First-principles data

When perovskite PrAlO3 (stress-free, space group R-3c, pseudocubic axes a ≤ b ≤ c) is calculated with DFT-LDA (remark: the same calculation in r2SCAN+rVV10 missed its lab check), the frequency of the soft mode polarized along a is 165 cm^-1, the soft-mode frequency along the b axis is 165 cm^-1, the c-axis soft-mode frequency is 165 cm^-1, the fraction of the a-axis ionic permittivity due to the soft mode is 0.36, the soft-mode fraction of the ionic dielectric tensor component ε_ion,bb is 0.36 and the soft-mode fraction of the ionic dielectric constant along c is 0.36.

When the 8-formula-unit anatase TiO₂ cell containing 1 substitutional Ga_Ti and 1 interstitial Li_i (lowest arrangement found, stress-free, space group P222, the ideal anatase cell's axes a ≤ b) is calculated with r²SCAN+rVV10 (remark: this method missed its lab check), the frequency of the soft mode polarized along a is 110 cm^-1, the soft-mode frequency along the b axis is 110 cm^-1, the c-axis soft-mode frequency is 71 cm^-1, the fraction of the a-axis ionic permittivity due to the soft mode is 0.11, the soft-mode fraction of the ionic dielectric tensor component ε_ion,bb is 0.11 and the soft-mode fraction of the ionic dielectric constant along c is 0.24.

We ran DFT (PBEsol) on a (110)-oriented TiO₂/GeO₂ superlattice in the rutile structure (3 and 1 cation planes in turn, stress-free, space group Pmmm, the ideal rutile cell's axes a ≤ b) (remark: the same calculation in r2SCAN+rVV10 missed its lab check; undoped rutile TiO2 comes out much too soft) and found that its frequency of the soft mode polarized along a is 78 cm^-1, its soft-mode frequency along the b axis is 78 cm^-1, its c-axis soft-mode frequency is 40 cm^-1, its fraction of the a-axis ionic permittivity due to the soft mode is 0.13, its soft-mode fraction of the ionic dielectric tensor component ε_ion,bb is 0.13 and its soft-mode fraction of the ionic dielectric constant along c is 0.76.

When perovskite SrTiO₃ with 1 In substituting for Ti and 1 H interstitial per 8 formula units (lowest arrangement found, stress-free, space group P1, pseudocubic axes a ≤ b ≤ c) is calculated with DFT (PBEsol) (remark: the same calculation in r2SCAN+rVV10 missed its lab check; the cell is polar, so this may be a frozen ferroelectric's response; omits the quantum motion that keeps real SrTiO3 non-polar), the frequency of the soft mode polarized along a is 117 cm^-1, the soft-mode frequency along the b axis is 78 cm^-1, the c-axis soft-mode frequency is 233 cm^-1, the fraction of the a-axis ionic permittivity due to the soft mode is 0.16, the soft-mode fraction of the ionic dielectric tensor component ε_ion,bb is 0.12 and the soft-mode fraction of the ionic dielectric constant along c is 0.11.

When Sr₄Ti₃O₁₀:Hf (Ruddlesden-Popper structure, 1 Hf in place of Ti per 2 f.u.) (stress-free, space group C2/m, the ideal Ruddlesden-Popper cell's axes a ≤ b) is calculated with DFT-LDA (remark: the same calculation in r2SCAN+rVV10 missed its lab check), the frequency of the soft mode polarized along a is 97 cm^-1, the soft-mode frequency along the b axis is 116 cm^-1, the c-axis soft-mode frequency is 132 cm^-1, the fraction of the a-axis ionic permittivity due to the soft mode is 0.10, the soft-mode fraction of the ionic dielectric tensor component ε_ion,bb is 0.51 and the soft-mode fraction of the ionic dielectric constant along c is 0.18.

When perovskite SrTiO3 with 1 La for Sr and 1 Al for Ti in 4 formula units (lowest arrangement found, (110) film at -2% biaxial strain, space group Pm, pseudocubic axes a ≤ b) is calculated with DFT-LDA (remark: the same calculation in r2SCAN+rVV10 missed its lab check; for one orientation of the dopants; the cell is polar, so this may be a frozen ferroelectric's response; r2SCAN+rVV10 missed a lab check of how strain shifts anatase's soft mode; omits the quantum motion that keeps real SrTiO3 non-polar), the frequency of the soft mode polarized along a is 149 cm^-1, the soft-mode frequency along the b axis is 149 cm^-1, the c-axis soft-mode frequency is 176 cm^-1, the fraction of the a-axis ionic permittivity due to the soft mode is 0.15, the soft-mode fraction of the ionic dielectric tensor component ε_ion,bb is 0.15 and the soft-mode fraction of the ionic dielectric constant along c is 0.29.

We ran DFT (PBEsol) on a (110)-oriented SrTiO₃/LaScO₃ perovskite superlattice (1 and 1 cation planes in turn, stress-free, space group P21, pseudocubic axes a ≤ b) (remark: the same calculation in r2SCAN+rVV10 missed its lab check; the cell is polar, so this may be a frozen ferroelectric's response; omits the quantum motion that keeps real SrTiO3 non-polar) and found that its frequency of the soft mode polarized along a is 93 cm^-1, its soft-mode frequency along the b axis is 147 cm^-1, its c-axis soft-mode frequency is 141 cm^-1, its fraction of the a-axis ionic permittivity due to the soft mode is 0.21, its soft-mode fraction of the ionic dielectric tensor component ε_ion,bb is 0.30 and its soft-mode fraction of the ionic dielectric constant along c is 0.42.

When Sr₂TiO₄:Ba (Ruddlesden-Popper structure, 2 Ba in place of Sr per 4 f.u.) (lowest arrangement found, stress-free, space group Pmma, the ideal Ruddlesden-Popper cell's axes a ≤ b) is calculated with r²SCAN+rVV10 (remark: this method missed its lab check), the frequency of the soft mode polarized along a is 105 cm^-1, the soft-mode frequency along the b axis is 105 cm^-1, the c-axis soft-mode frequency is 211 cm^-1, the fraction of the a-axis ionic permittivity due to the soft mode is 0.28, the soft-mode fraction of the ionic dielectric tensor component ε_ion,bb is 0.28 and the soft-mode fraction of the ionic dielectric constant along c is 0.37.

When rutile TiO2 with 1 Dy for Ti and 1 F for O in 8 formula units (lowest arrangement found, stress-free, space group Cm, the ideal rutile cell's axes a ≤ b) is calculated with DFT (PBEsol) (remark: the same calculation in r2SCAN+rVV10 missed its lab check; undoped rutile TiO2 comes out much too soft), the frequency of the soft mode polarized along a is 177 cm^-1, the soft-mode frequency along the b axis is 177 cm^-1, the c-axis soft-mode frequency is 115 cm^-1, the fraction of the a-axis ionic permittivity due to the soft mode is 0.62, the soft-mode fraction of the ionic dielectric tensor component ε_ion,bb is 0.62 and the soft-mode fraction of the ionic dielectric constant along c is 0.25.

We ran DFT (PBEsol) on MgO (rock salt) ((111) film at +1% biaxial strain, space group R-3m, pseudocubic axes a ≤ b ≤ c) (remark: the same calculation in r2SCAN+rVV10 missed its lab check; r2SCAN+rVV10 missed a lab check of how strain shifts anatase's soft mode) and found that its frequency of the soft mode polarized along a is 375 cm^-1, its soft-mode frequency along the b axis is 375 cm^-1, its c-axis soft-mode frequency is 375 cm^-1, its fraction of the a-axis ionic permittivity due to the soft mode is 0.33, its soft-mode fraction of the ionic dielectric tensor component ε_ion,bb is 0.33 and its soft-mode fraction of the ionic dielectric constant along c is 0.33.

We ran DFT-LDA on perovskite-phase BaTiO₃ ((110) film at -2% biaxial strain, space group Amm2, pseudocubic axes a ≤ b) (remark: the same calculation in r2SCAN+rVV10 missed its lab check; the cell is polar, so this may be a frozen ferroelectric's response; r2SCAN+rVV10 missed a lab check of how strain shifts anatase's soft mode) and found that its frequency of the soft mode polarized along a is 173 cm^-1, its soft-mode frequency along the b axis is 173 cm^-1, its c-axis soft-mode frequency is 148 cm^-1, its fraction of the a-axis ionic permittivity due to the soft mode is 0.11, its soft-mode fraction of the ionic dielectric tensor component ε_ion,bb is 0.12 and its soft-mode fraction of the ionic dielectric constant along c is 0.98.

We ran r²SCAN+rVV10 on an anatase cell of 8 TiO₂ units in which gadolinium replaces 2 of the titanium atoms and 1 oxygen atom is missing (lowest arrangement found, stress-free, space group P1, the ideal anatase cell's axes a ≤ b) (remark: this method missed its lab check; the anatase cell is probably only metastable; the anatase cell is partly reconstructed) and found that its frequency of the soft mode polarized along a is 178 cm^-1, its soft-mode frequency along the b axis is 229 cm^-1, its c-axis soft-mode frequency is 277 cm^-1, its fraction of the a-axis ionic permittivity due to the soft mode is 0.10, its soft-mode fraction of the ionic dielectric tensor component ε_ion,bb is 0.09 and its soft-mode fraction of the ionic dielectric constant along c is 0.24.